CoCuAl (space group P21/m) / HSE03 / average DOS within approximately ±0.2 eV of the Fermi level: 0.250 states/eV per atom / spin polarization near EF: -28.56 % / maximum atom-resolved spin moment: 1.905 μ_B
Sc2SeS (space group R3m, No. 160), neutral C interstitial, 52-atom supercell, elemental reference states / SOGGA (remark: doubtful: it includes the strain energy of another functional's geometry) / E_form: 3.06 eV
MgCd2ZnS4(11-20) (space group R3m, No. 160), 10.0 Å slab / HISS / computed direct gap Eg,dir: 3.527 eV
RbScPo2 (space group R-3m, No. 166) / r²SCAN / bulk modulus: 28 GPa
MgY2Pd3Al4 (space group P-4m2, No. 115), Pt incorporated on the Pd sublattice (8-fold site), 1/12 substitution / r²SCAN+SOC (remark: doubtful: it includes the strain energy of another functional's geometry) / substitutional energy: -0.71 eV
CsKOs2F12 (space group R-3m) / AM05 (remark: doubtful) / CBM effective mass: 6.62 m₀
YAuSi (space group P63mc), Zr substituting for Y, 1 in 8 / HSE / substitutional energy: 1.23 eV
Zr4PtCu (space group I422, No. 97) / PET-MAD-S 1.6 (machine-learned potential) / ΔHf: -0.47 eV per atom